Si(100)-(2×1), with one NH2 and one H on each dimer, and every NH2 on the same side of the row, band of the Hf-N stretch of NH bonded to Hf and Si (one mode per cell) at the reacting site after the step N-H* + HfCl4 → N-HfCl3* + HCl, 1.2 nm² cell by DFT-PBEsol (remark: the product may have lower forms) => wave number (harmonic) 582 cm⁻¹
NH2/H-terminated AlN(10-10) (one NH2 on each surface Al, one H on each surface N), band of the symmetric N-H stretch of NH2 bonded to Al and Hf (one mode per cell) at the reacting site before the step N-H* + N-Hf(NH2)3* → (N)2Hf(NH2)2* + NH3 (earlier: HfCl4 binds at N-H and loses Cl as HCl, then NH3 replaces the grafted group's Cl with NH2, releasing HCl (three times)), supercell cross-section 0.9 nm² by r²SCAN+rVV10 => average length of the bonds undergoing the stretching vibration 1.019 angstrom, bond-projected interatomic force constant in Cartesian coordinates 39.3 eV/Å²
Q³ α-cristobalite SiO2(101) surface (4.9 SiOH nm⁻²), band of the antisymmetric N-C stretch of CH3 bonded to N (mixed with the rock of CH3 bonded to N; 2 modes per cell) at the reacting site after the step O-SiMe3* + SiH(NMe2)3 → O-SiH(NMe2)2* + SiMe3(NMe2) (earlier: SiMe3(NMe2) binds at O-H and loses NMe2 as HNMe2), supercell cross-section 1.6 nm² by r²SCAN+rVV10 (remark: such values missed their lab check in r2SCAN+rVV10; the product may have lower forms) => intensity-weighted ⟨ν̃_harm⟩ 1191 cm⁻¹, harmonic wavenumber after deuteration (H → D) 1186 cm⁻¹
a-InGaZnO4 with 6.9 surface OH sites per nm², band of the bend of OH bonded to Ga (the higher in wavenumber of 2 such; one mode per cell) at the reacting site before the step O-H* + O-ZnEt* → (O)2Zn* + C2H6 (earlier: ZnEt2 binds at O-H and loses Et as C2H6), supercell cross-section 1.2 nm² by DFT-PBEsol (remark: such values missed their lab check in r2SCAN+rVV10; one small patch, and a learned potential made the glass) => wave number (harmonic) 1023 cm⁻¹
carbon (Fd-3m, #227), S-Si pair (S_C–Si_C), charge -1, spin 1/2, about Cs symmetry, nucleus: Si with 3 C at 1.72 to 1.73 Å and 1 S at 1.93 Å, part of the defect, 2.73 Å from the atom with the most spin by PBEsol on HSE06 geometries (remark: the isotropic part lacks core polarization) => A_iso(²⁹Si) -36.8 MHz, ²⁹Si dipolar hyperfine coupling T (A∥ = a_iso + 2T) -0.74 MHz
β-phase Si3N4 (0001) surface functionalized with NH2 at 6.0 groups/nm² and NH at 6.0 groups/nm², etch step (*N)SnF3 + HF(g) → *NH + SnF4(g) (HF breaking the last Sn-N back bond; once the site has reacted with 2 HF; Sn in place of the reacting Si atom; the site also has a dative bond to *NH; the site also has a dative bond to *NH2), supercell cross-section 1.50 nm² by HSE06-D3(BJ)//r²SCAN+rVV10 (remark: not checked against measurements) => initial-state adsorption energy Ead (negative for binding) -0.86 eV
gallium monoarsenide, O on the As site (O_As), spin-polarized, total moment 0 μB at charge state +1 and 1 μB at charge state 0 by DD-r²SCAN (remark: one charge is never the lowest (negative U)) => configuration-coordinate difference ΔQ between the q = +1 and q = 0 equilibrium geometries 4.44 amu^½ Å, largest atom displacement on changing charge state, +1/0 0.49 angstrom
non-crystalline In–Ga–Zn oxide with [In]:[Ga]:[Zn] = 1:1:2, Zn atom (bonded to 4 O at 1.90 to 2.10 Å), quenched structure 7, no defects by HSE06 on r²SCAN geometries (remark: such values missed their lab check; a learned potential made the glass) => ⁶⁷Zn NMR quadrupolar coupling parameter C_Q -21.3 MHz
1L-MoS2 after adsorption of 5.7 H/nm², 1.40 nm^2 surface supercell by r²SCAN+rVV10 (remark: a rebuilt layer, which a real surface needn't reach; its electronic state is in doubt) => Bader charge state (average net charge) of newly added H attached to 1 S 0.05 e, mean H-S bond distance for added H coordinated to 1 S 1.363 angstrom
non-crystalline In–Ga–Zn oxide with [In]:[Ga]:[Zn] = 2:1:1, Ga atom (bonded to 5 O; to 4 O without the defect; 3.97 Å from the defect) at interstitial H (charge -1; as a hydroxyl; nearest metals In at 2.4 Å, Ga at 2.5 Å, In at 2.8 Å, In at 2.8 Å and In at 3.2 Å) by DFT-r2SCAN (remark: such values missed their lab check; a learned potential made the glass; it may ionize in a larger cell; metals trap two of the electrons, and in HSE06 such forms are almost never as stable as charge +1; includes a lasting rearrangement of the glass) => ⁷¹Ga NMR quadrupolar coupling parameter C_Q -13.2 MHz, EFG asymmetry parameter η 0.73
MgO (Fm-3m), vanadium (V, which isn't a vacancy) on Mg's site, charge +2, spin 1/2, about D4h symmetry, nucleus: V with 6 O at 1.90 to 1.99 Å, part of the defect and with the most spin by PBEsol on HSE06 geometries (remark: transition-metal guests' couplings missed their lab check; the orbital term is left out, and may be large) => Fermi contact contribution to the ⁵¹V hyperfine coupling -116 MHz, b(⁵¹V) (A∥ = a + 2b) -102 MHz
non-crystalline In–Ga–Zn oxide with [In]:[Ga]:[Zn] = 5:1:3, Ga atom (bonded to 4 O at 1.86 to 1.90 Å), quenched structure 6, no defects by DFT-r2SCAN (remark: such values missed their lab check; a learned potential made the glass) => ⁷¹Ga NMR quadrupolar coupling parameter C_Q 18.6 MHz, EFG asymmetry parameter η 0.45
zinc-blende GaP (F-43m), Si on Ga's site next to a vacancy of Ga, charge -1, spin 1/2, about C1 symmetry, nucleus: Ga with 4 P at 2.35 to 2.38 Å, 2.35 Å from the atom with the most spin by DD-PBE0 on HSE06 geometries => ∫(ρ↑ − ρ↓) dV over the atom's Voronoi cell 0.010 electrons
amorphous gallium-zinc oxide (1:1 Ga:Zn), O atom (bonded to 1 Ga and 2 Zn at 1.85 to 2.02 Å), quenched structure 5, no defects by HSE06 on r²SCAN geometries (remark: such values missed their lab check; a learned potential made the glass) => electric quadrupole coupling constant C_Q of the O-17 nucleus 2.90 MHz
non-crystalline In–Ga–Zn oxide with [In]:[Ga]:[Zn] = 2:3:1, In atom (neighbours O at 2.08, 2.11, 2.16, 2.40 and 2.60 Å; H at 1.80 Å; nearest metal Zn at 3.05 Å; 1.8 Å from the defect) at interstitial H (charge -1; as H on metal; nearest metals In at 1.8 Å, Zn at 1.9 Å, Ga at 2.3 Å, In at 2.6 Å and In at 3.5 Å) by LAK ΔSCF on r²SCAN geometries (remark: not checked against measurements; a learned potential made the glass; usually not the lowest form at this charge; includes a lasting rearrangement of the glass; without the cell's charged background, about 0.2 eV higher per unit of positive charge) => In 3d chemical shift in binding energy, referenced to the average of all In sites in the defect-free film 0.15 eV
an extra Be atom in organosilicate glass (SiCOH) with two methyl groups to three Si, charge +1, mean over cells' lowest sites by DFT-r2SCAN (remark: the glass is a bond-switching model) => QB(Be) 1.77 e, net spin magnetization 1 μB
4H-carborundum (P6_3mc, #186), S-C pair (S_C–C_i), 4H polytype, charge +1, spin 1/2, on the hexagonal site of C, about C1 symmetry, nucleus: S with 4 Si at 2.14 to 2.20 Å, part of the defect, 2.68 Å from the atom with the most spin by PBEsol on HSE06 geometries => CQ(³³S) 4.62 MHz, ∫(ρ↑ − ρ↓) dV over the atom's Voronoi cell 0.024 electrons
Al2O3 film on the Al0.25Ga0.75N(0001) substrate, Al atom (bonded to 5 O at 1.80 to 2.08 Å; 1.9 Å from the defect's centre; 2.9 Å into the amorphous Al2O3 from the interface at the Ga face (0001) of Al0.25Ga0.75N) at an O vacancy (charge 0; 3.0 Å into the amorphous Al2O3 from the interface at the Ga face (0001) of Al0.25Ga0.75N) in a stack by r²SCAN ΔSCF on HSE06 geometries (remark: atoms' shifts narrowly missed their lab check; one small model of the interface; the glass has partly ordered; the frozen core made Al's shifts 12% off in test molecules; includes this model's interface dipole) => EB(Al 2p) − ⟨EB⟩(Al 2p inside defect-free Al0.25Ga0.75N) -0.07 eV
cleavage of SiH3Cl* into SiH2Cl* + H* on a tetragonal MoSi2(112) slab terminated by Si and pre-covered by 9.7 CO per nm², cell cross-section 1.24 nm^2 by harmonic transition-state theory on RPBE//rev-vdW-DF2 (remark: the surface itself rearranges; the layer rearranges into a lower form than its reference; an adsorbed state may be short-lived; the layer has a lower arrangement that the search missed; counts from the reactant's rearranged layer; the top may be too high, as its layer is in a higher form than the reactant's; may include a further rebuilding of the surface; the reactant is unbound in this method, so this means little) => log10 of the forward rate constant in s⁻¹ at 200 °C -8.5, log10 of the forward rate constant in s⁻¹ at 300 °C -4.9, log10 of the forward rate constant in s⁻¹ at 400 °C -2.4
hydroxylated (0001) slab of wurtzite ZnO (bridging OH: 5.6 nm⁻²), surface Zn atom (bonded to 4 O; 1.3 Å below the adsorbate-free surface's top heavy atom) beside the adsorbed product of the step O-H* + GaCl3 → O-GaCl2* + HCl, at a coverage of 0.92/nm² by r²SCAN ΔSCF on r²SCAN+rVV10 geometries (remark: its lab check passed, but had no case like this; the slab has an unscreened polarization field; the slab's own field lowers the top's lines by roughly 0.2 eV against the substrate's; its calibration, in a metal, may not carry over; the product may have lower forms) => EB(Zn 2p3/2) (adsorbate-free surface E_vac = 0, calibrated to one experimental line) 1024.76 eV
bare Cu(110), ordered monolayer of the thiol C18H38S (R-SH → RS* + ½ H2, R = octadecyl), 5.58 molecules per nm², 1 per cell by rev-vdW-DF2 (remark: this kind of calculation missed its lab check; without the metal adatoms that real thiolates bind) => monolayer thickness (top atom of the uncoated surface to top atom of the molecules, excluding H) 23.0 angstrom
2×1-reconstructed Si(001) with rebonded SB steps, otherwise H-terminated, reaction CH3* + H* → CH4(g) (recombinative desorption) at two neighbouring rebonded atoms at a step's foot (Si-CH3 and Ge-H), periodic surface cell, 4.73 nm² by r²SCAN+rVV10 => transition-state interatomic distance of the C–H bond made in the reaction 1.36 angstrom, TS bond length of the Si–C bond that is cleaved 2.13 angstrom, TS bond length of the Ge–H bond that is cleaved 1.97 angstrom, lower bound on the TS imaginary frequency 1181 cm⁻¹
monoclinic ZrO2 (P21/c), N on O's site next to Sc on Zr's site, charge +1, spin 1/2, on the O site with 3 Zr at a mean 2.09 Å, about C1 symmetry, nucleus: Zr with 7 O at 2.08 to 2.28 Å, 3.14 Å from the atom with the most spin by PBEsol on HSE06 geometries (remark: the isotropic part lacks core polarization) => ⁹¹Zr anisotropic hyperfine coupling constant b (A∥ = a + 2b) -2.24 MHz
non-crystalline In–Ga–Zn oxide with [In]:[Ga]:[Zn] = 1:3:6, Zn atom (bonded to 4 O; 1.85 Å from the defect) at an O vacancy (charge 0; the missing O was bonded to 1 Ga and 3 Zn; nearest metals Ga at 1.4 Å, Zn at 1.7 Å, Zn at 1.8 Å, Zn at 2.5 Å and Zn at 3.5 Å) by DFT-r2SCAN (remark: such values missed their lab check; a learned potential made the glass) => ⁶⁷Zn NMR quadrupolar coupling parameter C_Q 23.2 MHz, EFG asymmetry parameter η 0.22
hafnium(IV) oxide (Pca2_1, #29), C-C pair (C_O–C_O), charge +1, spin 1/2, on the O site with 4 Hf at a mean 2.18 Å and the O site with 4 Hf at a mean 2.18 Å, about C1 symmetry, nucleus: C with 1 C at 1.31 Å and 4 Hf at 2.26 to 2.86 Å, part of the defect, 1.31 Å from the atom with the most spin by r²SCAN on HSE06 geometries (remark: the electron may be partly the host's own; in a test radical the isotropic part was over 25% off the all-electron value) => A_iso(¹³C) 2.20 MHz, ¹³C anisotropic hyperfine parameter b (A∥ = a + 2b) 22.2 MHz
lead zirconate titanate 50/50 (R3m, #160), Li on the Zr site (Li_Zr) by r²SCAN with HSE06 band edges (remark: a further charge may be stable) => highest thermodynamically stable charge state 0.00 e, minimum stable charge state -3 e
amorphous GeSe, reaction Ge-Se + CH3OH → Ge-OCH3 + H-Se of one molecule with one Ge-Se bond, at one 2.58 Å bond picked as typical, with the attacked Ge bonded to 2 Se and 1 Ge, and the leaving Se to 3 Ge at angles of 92° and 93° to the bond by rev-vdW-DF2 on r²SCAN+rVV10 geometries (remark: not checked against measurements; a learned potential made the glass; includes a lasting rearrangement of the glass) => energy of the pre-reaction complex relative to the gas-phase molecule and the bare glass -0.01 eV
the transition state of the gas-phase protolysis SiI2(CH3)(N(CH3)2) + HI → SiI3N(CH3)2 + CH4, singlet path by ωB97X-D3(BJ) => Si-C distance (breaking bond) 2.28 angstrom, Mayer bond order of the scissile silicon–carbon bond 0.50, H-I distance (breaking bond) 2.22 angstrom, Mayer bond order of the scissile hydrogen–iodine bond 0.31, interatomic distance R(Si-I) of the incipient bond 3.21 angstrom, Mayer bond index for the forming Si-I bond 0.35
Na substituting for Ta in amorphous Ta4N, averaged over sites by RPBE on r²SCAN geometries (remark: not checked against measurements; a learned potential made the glass; only 1 site gave a value; sites were chosen for an easy hop of the host's atom) => attractive interaction energy with a neighbouring Ta vacancy (negative if repulsive) -0.10 eV, migration barrier into a neighboring Ta vacancy 0.21 eV, relative activation energy for vacancy hopping vs Ta (barrier difference less binding) -1.19 eV
molybdenum (Im-3m, #229), interstitial-interstitial H–O complex, 3.17 Å pair in a 108-site cell, first shells of 4 Mo for H and 5 Mo for O, 1 host atom common to both by DFT-r2SCAN => relaxation volume difference ΔΩ_rel (pair minus sum of isolated defects) 0.1 Å3, largest displacement among the host lattice atoms 0.35 angstrom, net Bader charge of hydrogen -0.52 e, shortest hydrogen-molybdenum distance 1.83 angstrom, net Bader charge of oxygen -1.26 e, shortest oxygen-molybdenum distance 1.95 angstrom
indium mononitride, Mn on the In site (Mn_In), using elemental reference phases for the atomic chemical potentials by rev-vdW-DF2 with HSE06 band edges (remark: an unsure finite-size correction; not checked against measurements) => E_form (EF at midgap) -1.57 eV, most stable charge state with the Fermi level at midgap 2 e
amorphous indium-gallium oxide (3:1 In:Ga), O atom (neighbours Ga at 1.96 Å (which has 4 O), Ga at 1.97 Å (4 O), In at 2.17 Å (4 O); 2.24 Å from the defect) at an O vacancy (charge +2; the missing O was bonded to 3 In and 1 Ga; nearest metals Ga at 2.0 Å, In at 2.3 Å, In at 2.7 Å, In at 2.8 Å and In at 3.1 Å), spectrum broadened by 1 eV, photon energies calibrated using the experimental ZnO peak by r²SCAN with half a core hole (remark: such values missed their lab check; a learned potential made the glass) => leading-edge position of the O K-edge XAS at σ_abs = 0.25 Mb 531.76 eV, absorption-weighted mean photon energy ⟨E⟩ at the O K edge from 528 to 548 eV 538.36 eV, X-ray absorption peak energy Ep (O K edge, 1st of 2 peaks) 534.5 eV, E_peak (O K-edge XAS, 2nd of 2 peaks) 541.0 eV